{"compound": "monoclinic Ac5Ru2O12", "space_group": "C2/m", "method": "r2SCAN", "size of the spin moment per ruthenium atom with spin-orbit interaction included [μB]": 1.33}